Calculated properties

1. Hg$_2$MgS$_3$ (Cmc2$_1$): PET-OMat-S (machine-learned potential) Hill shear modulus 17.09 GPa, E$_{Hill}$ 46.08 GPa, VRH Poisson's ratio 0.348, polycrystalline longitudinal elastic wave velocity v$_l$ 3.608 km/s, speed of sound (shear waves, polycrystal) 1.740 km/s, Θ$_D$ (elastic) 197.6 K
2. InGaNAs (Cm), (010) surface, 7.4 Å film: r2SCAN meta-GGA mean nearest-neighbour (NN) spacing 2.103 Å, vertical distance between the film's topmost and bottommost nuclei 7.046 Å, shortest interatomic distance 1.848 Å
3. Al$_4$Ir$_5$Zn (P4/mmm), gallium-on-aluminum substitution (GaAl) (8-fold site), 1 in every 16 substituted: r2SCAN meta-GGA electronic density of states near the Fermi level (within about 0.4 eV) 0.146 states/eV per atom
4. CuGa$_2$MnRh$_2$Ti$_2$ (P$\bar{4}$m2): r2SCAN meta-GGA electronic density of states near the Fermi level (within about 0.4 eV) 0.362 states/eV per atom
5. Cd$_4$Cs$_3$O$_2$RbSe$_4$ (P1): HSE06 hybrid DFT mean separation ⟨d⟩ between rubidium and its 2 closest neighbors 2.951 Å
6. BInP$_2$ (R3m), (11$\bar{2}$0) surface plane, 3.6 Å slab: r2SCAN meta-GGA mean nearest-neighbour (NN) spacing 2.098 Å, vertical distance between the film's topmost and bottommost nuclei 3.008 Å, shortest interatomic distance 1.851 Å
7. MgRu$_5$Y$_6$ (C2/m), iron-on-ruthenium substitution (FeRu) (site 3 of 3), 1 in every 10 substituted: r2SCAN meta-GGA (remark: doubtful) ΔE$_{sub}$ 1.06 eV
8. tetradymite-type Bi$_2$SeTe$_2$ (R$\bar{3}$m), arsenic-on-bismuth substitution (AsBi), 1 in every 14 substituted: vdW-DF-cx (remark: doubtful: it includes the strain energy of another functional's geometry) ΔE$_{sub}$ 0.74 eV
9. C$_3$Hf$_2$N$_4$Zr$_5$ (Cm), neutral zirconium vacancy (VZr) (site 3 of 5), calculated in a cell of 42 atoms: DFT (PBEsol) electronic density of states near the Fermi level (within about 0.4 eV) 0.220 states/eV per atom
10. B$_2$Fe$_5$Ga (I4/mcm): r2SCAN meta-GGA ΔH$_f$ -0.16 eV per atom
11. CrGeNi (Cmcm): DFT-LDA electronic density of states near the Fermi level (within about 0.4 eV) 0.659 states/eV per atom, maximum spin magnetic moment on a single atom 2.595 Bohr magnetons
12. CoSn (P6$_3$/mmc), (10$\bar{1}$0) surface plane, 13.3 Å slab: r2SCAN meta-GGA electronic density of states near the Fermi level (within about 0.2 eV) 0.911 states/eV per atom